compound	space group	theory	result
Zn2Be2TeS3	Cm	DFT-PBEsol	average distance d_avg from Te to the 4 nearest atoms 2.458 angstrom; average distance d_avg from S to the 4 nearest atoms 2.241 angstrom
SnMg4TeSe4	Cm	DFT-HSE06	average distance d_avg from Te to the 4 nearest atoms 2.792 angstrom; average distance d_avg from Se to the 4 nearest atoms 2.667 angstrom
InCdLiTeSe2	P1	DFT-HSE06	average distance d_avg from Te to the 4 nearest atoms 2.815 angstrom
HfTe3	P21/m	rVV10	average distance d_avg from Te to the 4 nearest atoms 3.031 angstrom
Cd5STe3Se	Pm	DFT-r2SCAN	average distance d_avg from Te to the 4 nearest atoms 2.809 angstrom; average distance d_avg from Se to the 4 nearest atoms 2.680 angstrom
Cu4Si2Te5Se	P1	DFT-HSE06	average distance d_avg from Te to the 4 nearest atoms 2.561 angstrom
Mg4Te3S	Cm	DFT-HSE06	average distance d_avg from Te to the 4 nearest atoms 2.774 angstrom; average distance d_avg from S to the 4 nearest atoms 2.531 angstrom